Relaxed structures from a DFT study of In on Si's site in free-standing monolayer WSi2N4

They can include metastable forms and reference structures, such as a clean host or a free molecule. Learned potentials proposed many of the starting structures, and made any amorphous part.

A slab (InN144Si71W36, charge -2, net moment 1 μB), relaxed in r2SCAN+rVV10:
252
Lattice="17.354 0 0 -8.677 15.029 0 0 0 23" pbc="T T F"
N 1.45 0.833 7.417
N 4.337 0.835 7.427
N 7.23 0.835 7.42
N 10.124 0.835 7.42
N 13.017 0.835 7.427
N 15.904 0.833 7.417
N 0 3.344 7.417
N 2.89 3.339 7.431
N 5.783 3.34 7.422
N 8.677 3.34 7.418
N 11.571 3.34 7.422
N 14.463 3.339 7.431
N -1.446 5.843 7.427
N 1.445 5.843 7.427
N 4.337 5.843 7.422
N 7.23 5.845 7.416
N 10.123 5.845 7.416
N 13.016 5.843 7.422
N -2.892 8.349 7.42
N 0 8.348 7.423
N 2.892 8.349 7.42
N 5.784 8.35 7.417
N 11.569 8.35 7.417
N 8.677 8.35 7.416
N -4.339 10.855 7.42
N -1.447 10.854 7.421
N 1.446 10.854 7.421
N 4.339 10.855 7.42
N 7.231 10.856 7.422
N 10.122 10.856 7.422
N -5.786 13.361 7.427
N -2.894 13.36 7.423
N 0 13.36 7.421
N 2.893 13.36 7.423
N 5.785 13.361 7.427
N 8.677 13.362 7.431
Si 0 1.67 7.919
Si 2.888 1.669 7.945
Si 5.781 1.669 7.931
Si 8.677 1.669 7.925
Si 11.572 1.669 7.931
Si 14.465 1.669 7.946
Si -1.444 4.172 7.946
Si 1.443 4.172 7.946
Si 4.334 4.173 7.935
Si 7.229 4.174 7.924
Si 10.125 4.174 7.924
Si 13.019 4.173 7.935
Si -2.89 6.677 7.931
Si 0 6.676 7.936
Si 2.89 6.677 7.931
Si 5.783 6.679 7.924
Si 8.677 6.68 7.921
Si 11.571 6.679 7.924
Si -4.338 9.185 7.925
Si -1.446 9.183 7.928
Si 1.446 9.183 7.928
Si 4.338 9.185 7.925
Si 7.231 9.186 7.924
Si 10.123 9.186 7.924
Si -5.786 11.693 7.931
Si -2.894 11.69 7.928
Si 0 11.69 7.928
Si 2.893 11.69 7.928
Si 5.785 11.693 7.931
Si 8.677 11.694 7.935
Si -7.232 14.198 7.945
Si -4.342 14.196 7.935
Si -1.448 14.195 7.928
Si 1.447 14.195 7.928
Si 4.341 14.196 7.936
Si 7.232 14.198 7.945
N 0 1.67 9.634
N 8.677 6.68 9.649
N 2.889 1.668 9.669
N 5.782 1.67 9.658
N 8.677 1.669 9.652
N 11.571 1.67 9.658
N 14.465 1.668 9.669
N -1.443 4.173 9.669
N 1.442 4.173 9.669
N 4.336 4.174 9.661
N 7.23 4.176 9.652
N 10.124 4.176 9.652
N 13.017 4.174 9.662
N -2.891 6.678 9.658
N 0 6.679 9.662
N 2.891 6.678 9.658
N 5.785 6.679 9.652
N 11.569 6.679 9.652
N -4.338 9.185 9.652
N -1.446 9.185 9.656
N 1.445 9.185 9.656
N 4.337 9.185 9.652
N 7.232 9.185 9.652
N 10.122 9.185 9.652
N -5.786 11.692 9.658
N -2.892 11.69 9.656
N 0 11.69 9.656
N 2.892 11.69 9.656
N 5.785 11.692 9.658
N 8.677 11.692 9.661
N -7.231 14.199 9.669
N -4.34 14.195 9.662
N -1.447 14.194 9.656
N 1.446 14.194 9.656
N 4.339 14.195 9.662
N 7.23 14.199 9.669
W 0 0.031 10.925
W 2.889 0.002 10.923
W 5.783 0.001 10.911
W 8.677 0 10.907
W 11.57 0.001 10.911
W 14.465 0.002 10.923
W -1.42 2.49 10.926
W 1.419 2.49 10.925
W 4.333 2.504 10.917
W 7.23 2.506 10.903
W 10.123 2.506 10.903
W 13.02 2.504 10.917
W -2.889 5.006 10.917
W 0 5.006 10.923
W 2.889 5.006 10.917
W 5.782 5.009 10.907
W 8.677 5.01 10.902
W 11.571 5.009 10.907
W -4.339 7.514 10.903
W -1.446 7.514 10.911
W 1.446 7.513 10.911
W 4.339 7.514 10.903
W 7.231 7.515 10.902
W 10.123 7.514 10.902
W -5.786 10.02 10.903
W -2.893 10.02 10.907
W 0 10.019 10.909
W 2.892 10.02 10.907
W 5.785 10.02 10.903
W 8.677 10.022 10.906
W -7.233 12.529 10.917
W -4.34 12.525 10.911
W -1.447 12.525 10.909
W 1.446 12.525 10.909
W 4.339 12.525 10.911
W 7.232 12.529 10.917
N 0 1.67 12.107
N 2.885 1.666 12.18
N 5.794 1.673 12.156
N 8.677 1.672 12.154
N 11.56 1.673 12.156
N 14.468 1.666 12.18
N -1.44 4.171 12.18
N 1.439 4.171 12.18
N 4.34 4.176 12.163
N 7.232 4.176 12.154
N 10.121 4.176 12.154
N 13.014 4.176 12.163
N -2.9 6.686 12.156
N 0 6.686 12.165
N 2.9 6.686 12.156
N 5.786 6.681 12.154
N 8.677 6.68 12.153
N 11.567 6.681 12.154
N -4.341 9.184 12.154
N -1.447 9.186 12.16
N 1.447 9.186 12.16
N 4.34 9.183 12.154
N 7.231 9.182 12.154
N 10.123 9.182 12.154
N -5.783 11.68 12.156
N -2.892 11.688 12.16
N 0 11.69 12.16
N 2.891 11.688 12.16
N 5.782 11.68 12.156
N 8.677 11.688 12.163
N -7.231 14.202 12.179
N -4.333 14.191 12.165
N -1.445 14.194 12.16
N 1.444 14.194 12.16
N 4.333 14.191 12.165
N 7.23 14.202 12.179
Si 2.873 1.649 13.924
Si 14.48 1.649 13.925
Si 5.791 1.669 13.888
Si 8.677 1.67 13.886
Si 11.562 1.669 13.888
Si -1.419 4.169 13.924
Si 1.418 4.169 13.924
Si 4.325 4.167 13.898
Si 7.228 4.175 13.886
Si 10.125 4.175 13.886
Si 13.028 4.167 13.898
Si -2.895 6.686 13.888
Si 0 6.675 13.904
Si 2.894 6.686 13.888
Si 5.783 6.678 13.886
Si 8.677 6.68 13.884
Si 11.57 6.678 13.886
Si -4.339 9.185 13.886
Si -1.446 9.184 13.893
Si 1.446 9.184 13.893
Si 4.338 9.185 13.886
Si 7.232 9.187 13.886
Si 10.122 9.187 13.886
Si -5.78 11.685 13.888
Si -2.893 11.69 13.893
Si 0 11.69 13.893
Si 2.892 11.69 13.893
Si 5.78 11.684 13.888
Si 8.677 11.705 13.898
Si -7.223 14.221 13.924
Si -4.343 14.197 13.904
Si -1.447 14.195 13.893
Si 1.446 14.195 13.893
Si 4.342 14.196 13.905
Si 7.222 14.221 13.924
N 4.378 0.836 14.386
N 7.241 0.836 14.39
N 10.112 0.836 14.39
N 12.975 0.835 14.386
N 2.892 3.34 14.407
N 5.789 3.343 14.389
N 8.677 3.342 14.386
N 11.564 3.343 14.389
N 14.46 3.34 14.407
N 4.343 5.847 14.389
N 7.232 5.846 14.387
N 10.121 5.846 14.387
N 13.01 5.847 14.389
N -1.467 5.878 14.386
N 1.466 5.879 14.386
N 5.786 8.348 14.386
N 8.677 8.347 14.386
N 11.567 8.348 14.386
N -2.898 8.359 14.39
N 0 8.358 14.395
N 2.898 8.358 14.39
N -4.334 10.845 14.39
N 4.333 10.845 14.39
N 7.231 10.849 14.388
N 10.123 10.849 14.388
N -1.445 10.855 14.393
N 1.445 10.855 14.393
N -5.766 13.325 14.386
N 5.765 13.325 14.386
N -2.885 13.355 14.395
N 0 13.358 14.393
N 2.884 13.355 14.395
N 8.677 13.359 14.406
N 1.616 0.737 14.559
N 15.736 0.736 14.56
N 0 3.537 14.56
In -0.001 1.67 15.584

A slab (InN144Si71W36, charge -2, net moment 1 μB), relaxed in r2SCAN+rVV10:
252
Lattice="17.354 0 0 -8.677 15.029 0 0 0 23" pbc="T T F"
N 1.447 0.835 7.928
N 4.335 0.836 7.924
N 7.229 0.836 7.914
N 10.125 0.835 7.914
N 13.019 0.836 7.925
N 15.907 0.835 7.928
N 0 3.341 7.928
N 2.889 3.338 7.93
N 5.782 3.34 7.915
N 8.677 3.34 7.909
N 11.572 3.34 7.916
N 14.465 3.338 7.93
N -1.445 5.842 7.924
N 1.445 5.842 7.924
N 4.336 5.843 7.915
N 7.23 5.845 7.906
N 10.124 5.844 7.906
N 13.017 5.843 7.916
N -2.892 8.348 7.914
N 0 8.347 7.919
N 2.891 8.348 7.914
N 5.784 8.35 7.909
N 11.569 8.35 7.909
N 8.677 8.35 7.906
N -4.34 10.856 7.914
N -1.447 10.854 7.916
N 1.446 10.854 7.916
N 4.339 10.856 7.914
N 7.232 10.857 7.916
N 10.122 10.857 7.916
N -5.787 13.362 7.924
N -2.895 13.361 7.918
N 0 13.36 7.916
N 2.895 13.361 7.919
N 5.787 13.362 7.925
N 8.677 13.363 7.93
Si 0 1.67 8.435
Si 2.89 1.67 8.444
Si 5.782 1.67 8.426
Si 8.677 1.67 8.418
Si 11.572 1.67 8.427
Si 14.464 1.67 8.444
Si -1.445 4.173 8.443
Si 1.444 4.173 8.444
Si 4.336 4.173 8.43
Si 7.23 4.175 8.417
Si 10.124 4.175 8.417
Si 13.018 4.173 8.431
Si -2.891 6.678 8.427
Si 0 6.677 8.433
Si 2.891 6.678 8.426
Si 5.784 6.679 8.417
Si 8.677 6.68 8.413
Si 11.57 6.679 8.417
Si -4.339 9.185 8.418
Si -1.446 9.183 8.424
Si 1.446 9.183 8.424
Si 4.338 9.185 8.418
Si 7.231 9.186 8.417
Si 10.123 9.186 8.417
Si -5.786 11.692 8.427
Si -2.894 11.69 8.424
Si 0 11.69 8.424
Si 2.893 11.69 8.424
Si 5.786 11.692 8.426
Si 8.677 11.693 8.43
Si -7.232 14.197 8.443
Si -4.341 14.196 8.433
Si -1.448 14.195 8.424
Si 1.447 14.195 8.424
Si 4.341 14.196 8.434
Si 7.231 14.197 8.444
N 8.678 1.671 10.145
N 7.228 4.177 10.143
N 10.124 4.175 10.143
N 5.785 6.676 10.143
N 8.678 6.681 10.14
N 11.567 6.679 10.143
N -4.337 9.186 10.144
N 4.339 9.186 10.144
N 7.231 9.186 10.143
N 10.121 9.183 10.143
N 0.001 1.671 10.157
N 2.889 1.669 10.17
N 5.781 1.669 10.153
N 11.571 1.672 10.153
N 14.463 1.667 10.17
N -1.445 4.175 10.17
N 1.443 4.173 10.17
N 4.336 4.174 10.157
N 13.02 4.173 10.157
N -2.891 6.675 10.153
N 0.001 6.677 10.16
N 2.889 6.677 10.153
N -1.447 9.185 10.151
N 1.446 9.182 10.151
N -5.788 11.693 10.153
N -2.893 11.689 10.151
N 0.001 11.69 10.151
N 2.891 11.691 10.151
N 5.787 11.691 10.153
N 8.678 11.695 10.157
N -7.23 14.195 10.169
N -4.34 14.197 10.16
N -1.449 14.195 10.151
N 1.447 14.193 10.151
N 4.342 14.197 10.161
N 7.229 14.198 10.17
W 0 0.008 11.422
W 2.891 0 11.422
W 5.785 0.001 11.404
W 8.677 0.001 11.398
W 11.569 0.001 11.404
W 14.462 0.001 11.423
W -1.439 2.501 11.422
W 1.439 2.501 11.422
W 4.337 2.505 11.412
W 7.232 2.507 11.393
W 10.122 2.508 11.393
W 13.017 2.505 11.412
W -2.891 5.009 11.412
W -0.001 5.009 11.422
W 2.891 5.009 11.412
W 5.784 5.01 11.397
W 8.677 5.011 11.391
W 11.57 5.01 11.397
W -1.447 7.515 11.404
W 1.447 7.515 11.404
W 4.341 7.514 11.393
W 7.232 7.514 11.391
W 10.122 7.514 11.391
W 13.013 7.514 11.393
W -2.893 10.019 11.398
W 0 10.019 11.401
W 2.893 10.019 11.398
W 5.786 10.018 11.393
W 8.677 10.02 11.397
W 11.567 10.018 11.393
W -7.232 12.526 11.412
W -4.339 12.524 11.404
W -1.447 12.524 11.401
W 1.446 12.525 11.401
W 4.339 12.524 11.404
W 7.231 12.526 11.412
N 0.001 1.671 12.612
N 5.798 1.673 12.646
N 8.678 1.675 12.641
N 11.554 1.676 12.646
N 7.232 4.179 12.642
N 10.12 4.176 12.642
N -2.903 6.688 12.646
N 2.902 6.69 12.646
N 5.788 6.679 12.641
N 8.678 6.681 12.64
N 11.564 6.682 12.642
N -4.341 9.183 12.641
N -1.45 9.188 12.65
N 1.448 9.185 12.65
N 4.344 9.183 12.641
N 7.23 9.182 12.642
N 10.122 9.179 12.642
N -5.783 11.676 12.646
N -2.892 11.685 12.65
N 5.782 11.674 12.646
N -1.445 14.196 12.65
N 2.893 1.667 12.682
N 14.46 1.665 12.682
N -1.445 4.179 12.682
N 1.444 4.177 12.682
N 4.345 4.179 12.655
N 13.012 4.179 12.655
N 0.001 6.689 12.66
N 0.001 11.69 12.65
N 2.89 11.688 12.65
N 8.678 11.684 12.654
N -7.227 14.193 12.682
N -4.33 14.191 12.659
N 1.443 14.193 12.65
N 4.332 14.191 12.66
N 7.225 14.196 12.682
Si 2.95 1.642 14.425
Si 14.404 1.642 14.426
Si 5.817 1.671 14.374
Si 8.677 1.673 14.37
Si 11.537 1.671 14.374
Si -1.451 4.239 14.425
Si 1.45 4.239 14.425
Si 4.337 4.174 14.386
Si 7.232 4.178 14.371
Si 10.121 4.179 14.371
Si 13.017 4.174 14.386
Si -2.91 6.707 14.374
Si 0 6.702 14.394
Si 2.909 6.707 14.374
Si 5.788 6.68 14.37
Si 8.677 6.68 14.369
Si 11.565 6.68 14.371
Si -4.341 9.184 14.37
Si -1.448 9.191 14.38
Si 1.448 9.191 14.38
Si 4.34 9.183 14.37
Si 7.233 9.181 14.371
Si 10.121 9.181 14.371
Si -5.77 11.661 14.374
Si -2.888 11.685 14.38
Si 0 11.69 14.38
Si 2.887 11.685 14.38
Si 5.769 11.661 14.374
Si 8.677 11.691 14.385
Si -7.178 14.159 14.425
Si -4.32 14.183 14.394
Si -1.44 14.192 14.38
Si 1.44 14.192 14.38
Si 4.319 14.183 14.394
Si 7.178 14.159 14.426
In -0.001 1.67 14.735
N 4.419 0.825 14.888
N 7.251 0.833 14.882
N 10.102 0.833 14.882
N 12.934 0.824 14.889
N 2.898 3.344 14.9
N 5.795 3.344 14.88
N 8.677 3.343 14.876
N 11.559 3.344 14.88
N 14.455 3.343 14.901
N 7.234 5.847 14.877
N 10.119 5.847 14.877
N -1.477 5.92 14.888
N 1.477 5.92 14.888
N 4.347 5.852 14.88
N 13.007 5.852 14.88
N 5.787 8.348 14.875
N 8.677 8.345 14.877
N 11.566 8.348 14.875
N -2.901 8.369 14.882
N 0 8.373 14.889
N 2.901 8.369 14.882
N -4.327 10.838 14.882
N 4.326 10.838 14.882
N 7.229 10.843 14.88
N 10.125 10.843 14.879
N -1.443 10.856 14.886
N 1.443 10.856 14.886
N -5.735 13.295 14.888
N -2.873 13.348 14.889
N 2.872 13.348 14.89
N 5.735 13.295 14.889
N 0 13.356 14.886
N 8.677 13.352 14.9
N 1.732 0.67 15.093
N 15.621 0.67 15.094
N 0 3.671 15.093

A slab (InN144Si71W36, charge -2, net moment 1 μB), relaxed in HSE06:
252
Lattice="17.3367 0 0 -8.6683 15.014 0 0 0 23" pbc="T T F"
N 1.448 0.832 7.427
N 4.332 0.834 7.437
N 7.222 0.834 7.432
N 10.114 0.834 7.432
N 13.004 0.834 7.437
N 15.888 0.832 7.427
N 0 3.341 7.427
N 2.887 3.335 7.441
N 5.777 3.336 7.433
N 8.668 3.336 7.429
N 11.56 3.336 7.433
N 14.449 3.335 7.441
N -1.444 5.837 7.437
N 1.444 5.837 7.437
N 4.333 5.837 7.433
N 7.223 5.839 7.427
N 10.113 5.839 7.427
N 13.004 5.837 7.433
N -2.889 8.34 7.432
N 0 8.34 7.434
N 2.889 8.34 7.432
N 5.779 8.341 7.429
N 8.668 8.342 7.427
N 11.558 8.341 7.429
N -4.335 10.844 7.432
N -1.445 10.843 7.433
N 1.445 10.843 7.433
N 4.335 10.844 7.432
N 7.224 10.845 7.433
N 10.112 10.845 7.433
N -5.78 13.347 7.437
N -2.891 13.347 7.434
N 0 13.346 7.433
N 2.891 13.347 7.434
N 5.78 13.347 7.437
N 8.668 13.348 7.441
Si 0 1.668 7.929
Si 5.775 1.668 7.943
Si 8.668 1.668 7.937
Si 11.561 1.668 7.943
Si 4.33 4.168 7.946
Si 7.222 4.17 7.936
Si 10.115 4.17 7.936
Si 13.007 4.168 7.947
Si -2.887 6.67 7.943
Si 0 6.669 7.947
Si 2.887 6.67 7.943
Si 5.777 6.672 7.936
Si 8.668 6.673 7.933
Si 11.559 6.672 7.936
Si -4.334 9.176 7.937
Si -1.445 9.174 7.94
Si 1.444 9.174 7.94
Si 4.333 9.176 7.937
Si 7.224 9.177 7.936
Si 10.113 9.177 7.936
Si -5.78 11.681 7.943
Si -2.891 11.679 7.94
Si 0 11.678 7.94
Si 2.89 11.679 7.94
Si 5.78 11.681 7.943
Si 8.668 11.683 7.946
Si -4.338 14.182 7.947
Si -1.446 14.18 7.94
Si 1.446 14.18 7.94
Si 4.337 14.182 7.947
Si 2.885 1.667 7.956
Si 14.451 1.667 7.956
Si -1.442 4.167 7.956
Si 1.441 4.167 7.956
Si -7.225 14.184 7.956
Si 7.225 14.184 7.956
N 0 1.668 9.643
N 2.886 1.665 9.679
N 5.776 1.668 9.669
N 8.668 1.667 9.663
N 11.56 1.668 9.669
N 14.451 1.666 9.679
N -1.441 4.169 9.679
N 1.44 4.169 9.679
N 4.332 4.169 9.672
N 7.222 4.171 9.663
N 10.114 4.171 9.663
N 13.005 4.169 9.672
N -2.888 6.671 9.669
N 0 6.671 9.673
N 2.888 6.671 9.669
N 5.779 6.672 9.663
N 8.668 6.673 9.661
N 11.557 6.672 9.663
N -4.333 9.176 9.663
N -1.444 9.175 9.668
N 1.444 9.175 9.668
N 4.333 9.176 9.663
N 7.225 9.176 9.663
N 10.112 9.176 9.663
N -5.78 11.68 9.669
N -2.889 11.678 9.668
N 0 11.678 9.667
N 2.889 11.678 9.668
N 5.78 11.68 9.669
N 8.668 11.68 9.672
N -7.223 14.184 9.679
N -4.336 14.181 9.673
N -1.445 14.179 9.668
N 1.445 14.179 9.668
N 4.335 14.181 9.673
N 7.223 14.184 9.679
W 0 0.031 10.926
W 2.886 0.002 10.926
W 5.777 0.001 10.913
W 8.668 0 10.909
W 11.559 0.001 10.913
W 14.451 0.002 10.926
W -1.418 2.487 10.926
W 1.418 2.487 10.926
W 4.329 2.502 10.92
W 7.223 2.503 10.906
W 10.113 2.503 10.906
W 13.008 2.502 10.92
W -2.886 5 10.92
W 0 5 10.926
W 2.886 5 10.92
W 5.777 5.004 10.909
W 8.668 5.005 10.905
W 11.56 5.004 10.909
W -4.335 7.506 10.906
W -1.445 7.505 10.913
W 1.445 7.505 10.913
W 4.334 7.506 10.906
W 7.224 7.507 10.905
W 10.113 7.507 10.905
W -5.78 10.01 10.906
W -2.89 10.009 10.909
W 0 10.009 10.911
W 2.89 10.009 10.909
W 5.78 10.01 10.906
W 8.668 10.012 10.909
W -7.226 12.517 10.92
W -4.336 12.513 10.913
W -1.445 12.512 10.911
W 1.445 12.512 10.911
W 4.335 12.513 10.913
W 7.226 12.517 10.92
N 0 1.669 12.098
N 5.788 1.672 12.15
N 8.668 1.671 12.147
N 11.548 1.672 12.15
N 7.225 4.172 12.148
N 10.111 4.172 12.148
N -2.897 6.679 12.15
N 2.897 6.679 12.15
N 5.781 6.674 12.147
N 8.668 6.673 12.147
N 11.556 6.674 12.148
N -4.337 9.174 12.147
N 4.336 9.174 12.147
N 7.224 9.173 12.147
N 10.113 9.173 12.147
N -5.777 11.668 12.15
N 5.777 11.668 12.15
N 2.882 1.665 12.174
N 14.455 1.664 12.175
N -1.438 4.166 12.174
N 1.437 4.166 12.174
N 4.336 4.172 12.157
N 13 4.172 12.157
N 0 6.679 12.158
N -1.446 9.177 12.153
N 1.446 9.177 12.153
N -2.889 11.676 12.153
N 0 11.678 12.153
N 2.889 11.676 12.153
N 8.668 11.675 12.157
N -7.224 14.189 12.174
N -4.329 14.177 12.158
N -1.443 14.18 12.153
N 1.443 14.18 12.153
N 4.329 14.177 12.158
N 7.224 14.188 12.174
Si 2.871 1.646 13.919
Si 14.465 1.646 13.92
Si 5.786 1.667 13.881
Si 8.668 1.669 13.879
Si 11.551 1.667 13.881
Si -1.416 4.166 13.919
Si 1.416 4.166 13.919
Si 4.32 4.162 13.891
Si 7.221 4.17 13.879
Si 10.116 4.17 13.879
Si 13.016 4.162 13.891
Si -2.892 6.679 13.881
Si 0 6.668 13.897
Si 2.892 6.679 13.881
Si 5.777 6.671 13.879
Si 8.668 6.673 13.877
Si 11.559 6.671 13.879
Si -4.335 9.175 13.879
Si -1.445 9.175 13.886
Si 1.445 9.175 13.886
Si 4.334 9.175 13.879
Si 7.225 9.178 13.879
Si 10.112 9.178 13.879
Si -5.775 11.672 13.881
Si -2.89 11.678 13.886
Si 0 11.678 13.886
Si 2.89 11.678 13.886
Si 5.774 11.672 13.881
Si 8.668 11.694 13.891
Si -7.213 14.207 13.92
Si -4.338 14.182 13.898
Si -1.445 14.18 13.886
Si 1.445 14.18 13.886
Si 4.338 14.182 13.898
Si 7.213 14.207 13.92
N 4.374 0.834 14.38
N 7.234 0.835 14.383
N 10.103 0.835 14.383
N 12.962 0.834 14.38
N 2.889 3.336 14.401
N 5.783 3.339 14.382
N 8.668 3.339 14.379
N 11.553 3.339 14.382
N 14.447 3.336 14.401
N 4.339 5.841 14.382
N 7.225 5.84 14.38
N 10.111 5.84 14.38
N 12.998 5.841 14.382
N -1.465 5.873 14.38
N 1.465 5.874 14.38
N -2.895 8.35 14.383
N 0 8.35 14.388
N 2.895 8.35 14.383
N 5.781 8.34 14.379
N 8.668 8.339 14.38
N 11.556 8.34 14.379
N -4.33 10.834 14.383
N -1.444 10.844 14.386
N 1.444 10.844 14.386
N 4.329 10.834 14.383
N 7.224 10.838 14.382
N 10.113 10.838 14.382
N -5.759 13.311 14.38
N -2.882 13.341 14.388
N 0 13.345 14.386
N 2.882 13.341 14.388
N 5.759 13.311 14.38
N 8.668 13.346 14.401
N 1.621 0.733 14.564
N 15.716 0.733 14.565
N 0 3.54 14.564
In 0 1.668 15.573

A slab (InN144Si71W36, charge -1), relaxed in HSE06:
252
Lattice="17.3367 0 0 -8.6683 15.014 0 0 0 23" pbc="T T F"
N 1.445 0.834 7.943
N 4.33 0.835 7.939
N 7.221 0.834 7.928
N 10.115 0.834 7.928
N 13.006 0.835 7.939
N 15.892 0.834 7.943
N 0 3.337 7.943
N 2.886 3.335 7.944
N 5.776 3.336 7.93
N 8.668 3.336 7.923
N 11.561 3.336 7.93
N 14.45 3.335 7.944
N -1.444 5.835 7.939
N 1.443 5.835 7.939
N 4.332 5.836 7.93
N 7.223 5.838 7.92
N 10.114 5.838 7.92
N 13.004 5.836 7.93
N -2.889 8.339 7.928
N 0 8.338 7.933
N 2.888 8.339 7.928
N 5.779 8.341 7.923
N 8.668 8.342 7.92
N 11.558 8.341 7.923
N -4.335 10.845 7.928
N -1.445 10.843 7.93
N 1.445 10.843 7.93
N 4.335 10.845 7.928
N 7.225 10.846 7.93
N 10.112 10.846 7.93
N -5.782 13.349 7.939
N -2.892 13.347 7.933
N 0 13.346 7.93
N 2.892 13.347 7.933
N 5.781 13.349 7.939
N 8.668 13.35 7.944
Si 0 1.668 8.444
Si 5.776 1.668 8.433
Si 8.668 1.668 8.424
Si 11.561 1.668 8.433
Si 4.331 4.169 8.437
Si 7.222 4.17 8.423
Si 10.114 4.17 8.423
Si 13.005 4.169 8.436
Si -2.888 6.67 8.433
Si 0 6.67 8.44
Si 2.888 6.67 8.433
Si 5.778 6.672 8.423
Si 8.668 6.673 8.419
Si 11.559 6.672 8.423
Si -4.334 9.175 8.424
Si -1.445 9.174 8.43
Si 1.444 9.174 8.43
Si 4.334 9.175 8.424
Si 7.224 9.177 8.423
Si 10.113 9.177 8.423
Si -5.78 11.68 8.433
Si -2.891 11.679 8.43
Si 0 11.678 8.43
Si 2.891 11.679 8.43
Si 5.78 11.68 8.433
Si 8.668 11.681 8.436
Si -4.337 14.182 8.44
Si -1.446 14.181 8.43
Si 1.446 14.181 8.43
Si 4.337 14.182 8.44
Si 2.886 1.668 8.451
Si 14.45 1.668 8.451
Si -1.443 4.168 8.451
Si 1.443 4.168 8.451
Si -7.225 14.183 8.451
Si 7.225 14.183 8.451
N 8.668 6.673 10.149
N 0 1.668 10.169
N 2.887 1.666 10.18
N 5.776 1.669 10.162
N 8.668 1.668 10.154
N 11.561 1.669 10.162
N 14.449 1.666 10.18
N -1.442 4.17 10.18
N 1.442 4.17 10.18
N 4.331 4.169 10.166
N 7.222 4.172 10.152
N 10.114 4.172 10.152
N 13.006 4.169 10.166
N -2.888 6.67 10.162
N 0 6.67 10.17
N 2.888 6.67 10.162
N 5.779 6.671 10.152
N 11.557 6.671 10.152
N -4.334 9.176 10.154
N -1.444 9.175 10.16
N 1.444 9.175 10.16
N 4.334 9.176 10.154
N 7.225 9.176 10.152
N 10.111 9.176 10.152
N -5.781 11.68 10.162
N -2.89 11.678 10.16
N 0 11.678 10.16
N 2.89 11.678 10.16
N 5.78 11.68 10.162
N 8.668 11.681 10.166
N -7.223 14.183 10.18
N -4.337 14.181 10.17
N -1.446 14.18 10.16
N 1.445 14.18 10.16
N 4.336 14.181 10.17
N 7.223 14.183 10.18
W 0 0.009 11.427
W 2.889 0 11.425
W 5.779 0.001 11.406
W 8.668 0.001 11.4
W 11.557 0.001 11.406
W 14.447 0 11.425
W -1.437 2.498 11.427
W 1.437 2.498 11.427
W 4.333 2.502 11.414
W 7.225 2.505 11.395
W 10.112 2.505 11.395
W 13.003 2.502 11.414
W -2.889 5.004 11.414
W 0 5.005 11.425
W 2.889 5.004 11.414
W 5.779 5.005 11.399
W 8.668 5.006 11.393
W 11.558 5.005 11.399
W -1.446 7.507 11.406
W 1.446 7.507 11.406
W 4.337 7.507 11.395
W 7.225 7.506 11.393
W 10.112 7.506 11.393
W 13 7.507 11.395
W -2.89 10.009 11.4
W 0 10.009 11.403
W 2.89 10.009 11.4
W 5.78 10.007 11.395
W 8.668 10.009 11.399
W 11.556 10.007 11.395
W -7.224 12.513 11.414
W -4.334 12.511 11.406
W -1.445 12.512 11.403
W 1.445 12.512 11.403
W 4.334 12.511 11.406
W 7.224 12.513 11.414
N 0 1.668 12.617
N 5.793 1.673 12.641
N 8.668 1.673 12.637
N 11.544 1.673 12.641
N 4.34 4.174 12.649
N 7.227 4.173 12.637
N 10.11 4.173 12.637
N 12.997 4.174 12.649
N -2.901 6.683 12.641
N 2.9 6.683 12.641
N 5.783 6.674 12.637
N 8.668 6.673 12.635
N 11.554 6.674 12.637
N -4.338 9.173 12.637
N -1.447 9.178 12.645
N 1.446 9.178 12.645
N 4.338 9.173 12.637
N 7.224 9.171 12.637
N 10.112 9.171 12.637
N -5.776 11.663 12.641
N -2.888 11.675 12.645
N 0 11.678 12.645
N 2.888 11.675 12.645
N 5.776 11.663 12.641
N 8.668 11.671 12.649
N -1.442 14.18 12.645
N 1.442 14.18 12.645
N 2.893 1.665 12.676
N 14.444 1.665 12.676
N -1.444 4.175 12.676
N 1.443 4.175 12.676
N 0 6.682 12.655
N -7.219 14.179 12.676
N -4.326 14.175 12.655
N 4.326 14.175 12.655
N 7.219 14.179 12.676
Si 2.948 1.64 14.422
Si 14.388 1.64 14.421
Si 5.812 1.67 14.372
Si 8.668 1.671 14.369
Si 11.525 1.67 14.372
Si -1.45 4.235 14.421
Si 1.45 4.235 14.422
Si 4.332 4.17 14.384
Si 7.225 4.174 14.369
Si 10.111 4.174 14.369
Si 13.004 4.17 14.384
Si -2.907 6.701 14.372
Si 0 6.695 14.392
Si 2.907 6.701 14.372
Si 5.783 6.673 14.369
Si 8.668 6.673 14.367
Si 11.554 6.673 14.369
Si -4.337 9.174 14.369
Si -1.446 9.182 14.379
Si 1.446 9.182 14.379
Si 4.336 9.174 14.369
Si 7.226 9.172 14.369
Si 10.111 9.172 14.369
Si -5.764 11.649 14.372
Si 5.764 11.649 14.372
Si -2.885 11.673 14.379
Si 0 11.678 14.378
Si 2.884 11.673 14.379
Si 8.668 11.679 14.384
Si -7.17 14.143 14.422
Si 7.17 14.143 14.421
Si -4.316 14.169 14.392
Si -1.439 14.178 14.379
Si 1.438 14.178 14.379
Si 4.315 14.169 14.392
In 0 1.668 14.76
N 4.415 0.824 14.879
N 7.244 0.832 14.873
N 10.092 0.832 14.873
N 12.922 0.824 14.879
N 2.895 3.34 14.89
N 5.789 3.34 14.87
N 8.668 3.34 14.866
N 11.547 3.34 14.87
N 14.441 3.34 14.889
N 4.343 5.846 14.87
N 7.227 5.841 14.867
N 10.109 5.841 14.867
N 12.994 5.846 14.87
N -1.476 5.914 14.879
N 1.476 5.914 14.879
N 5.782 8.34 14.866
N 8.668 8.337 14.867
N 11.555 8.34 14.866
N -2.898 8.36 14.873
N 0 8.364 14.88
N 2.898 8.36 14.873
N -4.322 10.827 14.873
N -1.442 10.845 14.877
N 1.441 10.845 14.877
N 4.322 10.827 14.873
N 7.221 10.832 14.87
N 10.115 10.832 14.87
N -5.73 13.281 14.879
N -2.87 13.335 14.88
N 0 13.342 14.877
N 2.87 13.335 14.88
N 5.729 13.281 14.879
N 8.668 13.339 14.889
N 1.73 0.669 15.08
N 15.607 0.669 15.08
N 0 3.666 15.08
